DFT results

According to GGA-PBE, the (10-11) surface of RuIr (R-3m) (4.7 Å film) has a mean nearest-neighbour distance of 2.589 Å, a film thickness (nucleus to nucleus) of 3.671 Å and a shortest nearest-neighbor distance of 2.558 Å.
At the r2SCAN+D3(BJ) level, a sheet of Mo3Se5Te (Cm) (1 layer) shows a mean nearest-neighbour distance of 2.547 Å, a z_max − z_min of the atomic positions of 3.565 Å, a lattice parameter a of 3.343 Å and a lattice constant b of 17.34 Å.
According to GGA-PBEsol, a (100)-oriented surface of lead cadmium telluride Pb₃CdTe₄ (C2/m, no. 12) (7.3 Å thick film) has a mean nearest-neighbour distance of 3.007 Å, a film thickness (nucleus to nucleus) of 6.342 Å and a shortest nearest-neighbor distance of 2.942 Å.
According to GGA-PBE, a (110)-oriented surface of osmium ruthenium arsenide OsRuAs₄ (P2/m, no. 10) (10.6 Å thick film) has a mean nearest-neighbour distance of 2.426 Å, a film thickness (nucleus to nucleus) of 8.720 Å and a shortest nearest-neighbor distance of 2.382 Å.
At the GGA-PBE level, the (11-20) surface of O3-NaTiO2 (R-3m) (4.5 Å film) shows a mean nearest-neighbour distance of 2.055 Å, a film thickness (nucleus to nucleus) of 3.410 Å and a shortest nearest-neighbor distance of 1.912 Å.
At the PBE+D3(BJ) level, a sheet of TiSn2SSe5 (Cm) (2 layers) shows a mean nearest-neighbour distance of 2.597 Å, a z_max − z_min of the atomic positions of 9.213 Å and a mean layer spacing of 5.976 Å.
According to GGA-PBE, a (010)-oriented surface of ZrWN₂O₂ (Pc, no. 7) (10.2 Å thick film) has a mean nearest-neighbour distance of 1.937 Å, a film thickness (nucleus to nucleus) of 9.838 Å and a shortest nearest-neighbor distance of 1.777 Å.
At the GGA-PBEsol level, a (100)-oriented surface of lithium manganese arsenide LiMnAs (P4/nmm, no. 129) (5.7 Å thick film) (remark: not the ground state) shows a mean nearest-neighbour distance of 2.414 Å, a film thickness (nucleus to nucleus) of 4.349 Å and a shortest nearest-neighbor distance of 2.305 Å.
According to GGA-PBE, the (11-20) surface of KSbO3 (R-3) (11.0 Å film) has a mean nearest-neighbour distance of 2.118 Å, a film thickness (nucleus to nucleus) of 10.83 Å and a shortest nearest-neighbor distance of 1.866 Å.
According to GGA-PBEsol, the (11-20) surface of wurtzite CdSe (P63mc) (8.6 Å film) has a mean nearest-neighbour distance of 2.579 Å, a film thickness (nucleus to nucleus) of 6.835 Å and a shortest nearest-neighbor distance of 2.558 Å.
According to PBE+D3(BJ), a 2D sheet of hafnium selenide HfSe₂ (P6₃/mmc, no. 194) (3L) has a mean nearest-neighbour distance of 2.690 Å, a z_max − z_min of the atomic positions of 16.24 Å and a mean layer spacing of 6.434 Å.
At the GGA-PBE level, the (001) surface of Ag2CO3 (P21/m) (5.0 Å film) shows a mean nearest-neighbour distance of 1.563 Å, a film thickness (nucleus to nucleus) of 3.507 Å and a shortest nearest-neighbor distance of 1.279 Å.
According to GGA-PBEsol, a (110)-oriented surface of fcc Ca (9.6 Å thick film) has a mean nearest-neighbour distance of 3.808 Å, a film thickness (nucleus to nucleus) of 7.605 Å and a shortest nearest-neighbor distance of 3.803 Å.
At the GGA-PBE level, a (11-20)-oriented surface of Ni-Al compound NiAl (R-3m, no. 166) (4.1 Å thick film) shows a mean nearest-neighbour distance of 2.472 Å, a film thickness (nucleus to nucleus) of 2.837 Å and a shortest nearest-neighbor distance of 2.429 Å.
At the PBE+D3(BJ) level, a 2D sheet of 1T-SnSSe (2L) shows a mean nearest-neighbour distance of 2.642 Å, a z_max − z_min of the atomic positions of 9.001 Å and a mean layer spacing of 5.922 Å.
At the GGA-PBEsol level, a (110)-oriented surface of L21 ZrCu₂Al (6.6 Å thick film) shows a mean nearest-neighbour distance of 2.639 Å, a film thickness (nucleus to nucleus) of 4.389 Å and a shortest nearest-neighbor distance of 2.628 Å.